## tetragonal Ir₅Sn₂ (space group No. 123)
mBEEF results
formation energy from the elements: 0.23 eV per atom

## rhombohedral Cu₂TeBr₆ (space group No. 148)
r²SCAN+D3(BJ) results
remark: doubtful
direction-averaged hole mass mh (harmonic mean): 2.099 m0

## rhombohedral Li₂SiWO₆ (space group No. 148), R-3 configuration, 100% heteroatomic pairs
DFT-LDA results
remark: doubtful: it includes the strain energy of another functional's geometry
relative energy vs. R3 ordering: 4.710 meV/atom

## tetragonal CHN, at 4 GPa
M05-2X results
calculated bandgap energy: 10.89 eV